Computed values

vacant Si site near the SiO<sub>2</sub>/Si(001) interface (structural model 3), 4.9 Å into the Si from interface 1, at a site bonded to 4 Si
functional: HISS
remark: one site in one model; shallow levels aren't counted; a nearby site is lower; a lower state of another sort isn't counted; a broken-symmetry spin state
preferred charge state for a Fermi level at the Si valence-band edge: 1 e
charge state of lowest formation energy at the Si conduction band minimum: -2 e

adsorbate-free Ag(111) surface, ordered monolayer of the carboxylic acid C3H6O2 (R-COOH → RCOO* + ½ H2, R = ethyl), 3.97 molecules per nm², 2 per cell
functional: optB88-vdW on rev-vdW-DF2 geometries
remark: this kind of calculation missed its lab check; such changes were mostly too negative; noisy by about 0.05 eV
work function change upon coating: -0.44 eV

As vacancy–F complex in the interface region of Al<sub>2</sub>O<sub>3</sub> on the As-terminated (001) surface of GaAs, 0.7 Å into the GaAs from interface 1, the upper As-terminated (001) face of GaAs against Al2O3
functional: HSE06 hybrid DFT
remark: one site in one model; its depth differs with its charge
integrated spin density in charge state +1: 1 μB
shortest bond length of the F atom, to Al, charge state +1: 1.756 angstrom
IAO charge on the fluorine atom (q = +1): -0.49 e
largest Hirshfeld atomic magnetic moment, on Ga, in charge state +1: 0.42 μB

AlHCl<sub>2</sub> on Al-terminated D0₂₃-ZrAl<sub>3</sub>(110)
functional: rev-vdW-DF2
remark: this method missed its lab check
adsorbate binding energy (negative = attractive): -2.16 eV
E<sub>form</sub> (ref. Al(s), HCl(g), H<sub>2</sub>(g)): -3.83 eV

crystalline LaCl<sub>3</sub> in P63/m, etch reaction LaCl3(s) + 2 C2H6(g) → LaCl(C2H5)2(g) + 2 HCl(g)
functional: ωB97M-V//r2SCAN+rVV10
remark: only r2SCAN+rVV10 has a lab check's verdict
overall reaction energy per atom removed: 9.15 eV

polar Pca2₁ HfO<sub>2</sub> with cation-site fractions of 6.25% Sr and 12.5% Ta, stress-free, one quasi-random Hf26Ta4Sr2O64 cell, uniform polarization reversal with oxygen crossing the cation planes, through Pbcm
functional: DFT (PBEsol)
remark: not checked against measurements
polarisation switching barrier: 148.2 meV per formula unit
energy of the switched state referenced to the as-built state, dopants staying on the same sites: -0.6 meV per formula unit
spontaneous polarization P<sub>s</sub> (half the switched charge along c): 72.3 μC/cm2

β-Si<sub>3</sub>N<sub>4</sub>(0001) with surface densities of 6.0 nm⁻² for NH<sub>2</sub> and 6.0 nm⁻² for NH, band of the Si-N stretch of NH2 bonded to Si (one mode per cell) at the reacting site after the step N-H* + SiMe2(NMe2)2 → N-SiMe(NMe2)2* + CH4, 1.5 nm² cell
functional: r2SCAN+rVV10
remark: the product may have lower forms
mean bond distance of the stretching bonds: 1.723 angstrom
Cartesian force constant of the bonded pair projected onto the bond axis: 20.4 eV/Å²

TiSi in Pnma, interstitial P (P<sub>i</sub>), most stable site, P taken from PH3 with release of H2
functional: PBEsol on rescaled r2SCAN geometries
remark: not checked against measurements
dissolution energy neglecting zero-point vibrations: 2.60 eV
dissolution energy with r2SCAN zero-point correction: 2.43 eV

gaseous SeCl(NMe2), name: chloro(dimethylamido)selenium
functional: G0W0@ωB97X-D3(BJ)//ωB97X-D3(BJ)
BE of occupied level 7 (levels counted from the highest, degeneracies grouped): 13.9 eV
BE of occupied level 8 (levels counted from the highest, degeneracies grouped): 14.5 eV
BE of occupied level 9 (levels counted from the highest, degeneracies grouped): 16.0 eV
BE of occupied level 10 (levels counted from the highest, degeneracies grouped): 16.3 eV
BE of occupied level 11 (levels counted from the highest, degeneracies grouped): 19.7 eV

W_Si substitutional defect at the (101) twin boundary of MnP-type NiSi, 1.98 solute atoms per nm²
functional: r2SCAN + Landauer transport
remark: this method missed its lab check on pure metals' clean boundaries; a lower structure may exist; may not be converged
increase in resistance-area product over the clean boundary: 0.81 fΩ m²
AR: 2.49 fΩ m²
mean electron reflection probability: 60.8 %
Landauer conductance divided by cross-sectional area: 0.2447 ×10¹⁵ S/m²

Ge(001)-(2×1) with no spectator adsorbates around the reaction site, reaction CH3* + H* → CH4(g) (recombinative desorption) at neighbouring atoms of two dimers in one row (Ge-CH3 and Ge-H), 2.56 nm² cell
functional: HSE06-D3(BJ)//r2SCAN+rVV10
remark: not checked against measurements
ΔE<sub>rxn</sub> (separated products): 0.61 eV
reaction energy ΔE before by-product desorption, products adsorbed: 0.61 eV
energy of desorption of the gaseous product: 0.00 eV

monoclinic ZrO<sub>2</sub>, Ca-for-Zr substitution complexed with a N-for-O substitution (Ca<sub>Zr</sub>–N<sub>O</sub>), in its lowest form at each charge
functional: DD-r2SCAN
remark: not checked against measurements
charge-state transition level (3+/2+) referenced to the VBM: 1.33 eV
pressure coefficient of the energy separation from the VBM up to the (+3/+2) level: -17 meV/GPa
pressure coefficient of the energy separation from the (+3/+2) level up to the CBM: 19 meV/GPa

homogeneous gas reaction in which ReCl<sub>5</sub> and BH<sub>3</sub> swap ligands to yield ReHCl<sub>4</sub> and BH<sub>2</sub>Cl
functional: r2SCAN-D4//ωB97X-D3(BJ) (ωB97X-V for some structures)
remark: not checked against measurements; strong spin-orbit coupling is left out
enthalpy change from the isolated reactants to the transition state of step 2 of 2 on the S = 1 surface at 298 K: -36.4 kJ mol⁻¹

MoOF<sub>4</sub>* → MoF<sub>4</sub>* + O* on Mo(110) precovered with 10.7 CO/nm², 1.12 nm² cell
functional: r2SCAN+rVV10//rev-vdW-DF2
remark: the same calculation in rev-vdW-DF2 missed its lab check on clean surfaces' barriers; the barrier may be far too high, as the path may not begin at the reactant's lowest pose; the saddle has no imaginary mode on a rigid slab; it binds differently on the clean surface
transition-state energy relative to that on the clean surface, both referenced to the gas phase: 3.27 eV

PtAl<sub>2</sub> in Fm-3m, fluorite-type structure, in hydrostatic tension
functional: r2SCAN meta-GGA
hydrostatic stress per unit linear strain (3B, three times the bulk modulus): 427 GPa

CuAl in C2/m, interstitial N complexed with a missing Al atom (N<sub>i</sub>–v<sub>Al</sub>), vacancy on the 4i Al site whose nearest neighbor is Cu at 2.50 Å, cell with β = 125°
functional: r2SCAN meta-GGA
remark: only metastable, as the same atoms are lower as a pair
relaxation volume in a 240-site supercell: 1.7 Å^3
shortest defect–Al distance: 1.89 angstrom
N defect to vacant-site-center distance: 1.87 angstrom
Bader charge on the N point-defect atom: -2.16 e

InAl<sub>3</sub>As<sub>4</sub> in P-43m, interstitial Ta (Ta<sub>i</sub>), an ordered alloy
functional: DD-RSH-CAM
remark: a lower state may be missing; this method missed its lab check
most positive thermodynamically stable charge state: 2 e
minimum stable charge state: -1 e

AlN, Ga-for-Al substitution complexed with a missing N atom (Ga<sub>Al</sub>–v<sub>N</sub>), charge 0, spin 1/2, about C1 symmetry, nucleus: N with 4 Al at 1.88 to 1.90 Å, 4.79 Å from the atom with the most spin
functional: r2SCAN on HSE06 geometries
¹⁴N NQCC: -0.12 MHz
local spin population from Voronoi analysis: 0.043 electrons

clean GaN(10-10) slab, surface Ga atom (bonded to 3 N, and to O of the adsorbate; 0.1 Å above the adsorbate-free surface's top heavy atom) beside reacted iPrOH (split into C3H7O (on Ga) and H (on N)), coverage 1.01 per nm²
functional: r2SCAN+rVV10
remark: other products may be lower
shortest Ga–N bond: 1.94 angstrom
max. Ga-N bond distance: 1.96 angstrom
Ga–O bond length to the adsorbate: 1.80 angstrom

A-type La<sub>2</sub>O<sub>3</sub>, Si-for-La substitution complexed with a missing La atom (Si<sub>La</sub>–v<sub>La</sub>), charge -1, spin 1/2, about C1 symmetry, nucleus: O with 1 O at 2.40 Å and 4 La at 2.48 to 3.04 Å, with the most spin
functional: HSE06 hybrid DFT
remark: this charge is never the stable one
principal component of A(¹⁷O) with the smallest absolute value: 69.1 MHz
intermediate-magnitude principal value of the ¹⁷O hyperfine tensor: 69.8 MHz
¹⁷O principal hyperfine coupling constant (largest in magnitude): -266 MHz
core-polarization contribution to the ¹⁷O isotropic hyperfine coupling constant: 96.9 MHz

reaction MoO<sub>2</sub>Br<sub>2</sub>* → MoOBr<sub>2</sub>* + O* on Si-terminated tetragonal MoSi<sub>2</sub>(112) precovered with 6.5 CH<sub>3</sub> per nm², 1.24 nm² cell
functional: optB88-vdW//rev-vdW-DF2
remark: the same calculation in rev-vdW-DF2 missed its lab check on clean surfaces' barriers; the layer has a lower arrangement that the search missed; the saddle has no imaginary mode on a rigid slab; the surface itself rearranges; the layer rearranges into a higher form than its reference, and a lower one may exist; may include a further rebuilding of the surface
TS energy vs. gas-phase reactant: -1.28 eV
transition-state energy relative to that on the clean surface, both referenced to the gas phase: 1.45 eV

HfZrO<sub>4</sub> in Pc, C-for-O substitution complexed with a Ti-for-Hf substitution (C<sub>O</sub>–Ti<sub>Hf</sub>), polar orthorhombic phase, Hf and Zr in alternate (001) planes, charge +2, at a 3-fold site of O, C1 symmetry
functional: PBEsol at r2SCAN's lattice
average distance between the defect C atom and 2 neighboring O atoms: 1.459 angstrom

CH<sub>3</sub>CH<sub>2</sub>I* → C<sub>2</sub>H<sub>5</sub>* + I* on Ru(0001) precovered with 1.3 dmbd nm⁻², 1.59 nm² cell, dmbd: 2,3-dimethylbutadiene
functional: rev-vdW-DF2
remark: further bonds break past the saddle
d<sub>TS</sub>(C-I), breaking bond: 2.71 angstrom
abs(ν<sub>imag</sub>) at the TS, rigid slab: 80 1/cm
net Bader charge on the adsorbate in the activated complex: -0.11 e
E<sub>ZPE</sub>(TS) − E<sub>ZPE</sub>(IS): -0.09 eV

In-Ga-O in the amorphous phase (In:Ga at. ratio 1:2), O atom (neighbours Ga at 1.82 Å (which has 4 O), Ga at 1.83 Å (4 O), In at 2.32 Å (5 O); 3.37 Å from the defect) at an O vacancy holding one H (charge +1; as H on metal; the missing O was bonded to 1 In and 2 Ga; nearest metals Ga at 1.9 Å, In at 2.2 Å, Ga at 2.3 Å, Ga at 3.1 Å and Ga at 3.7 Å)
functional: r2SCAN ΔSCF
remark: not checked against measurements; a learned potential made the glass; without the cell's charged background, about 0.2 eV higher per unit of positive charge
oxygen 1s core-level binding energy minus its mean value in the film without defects: 0.11 eV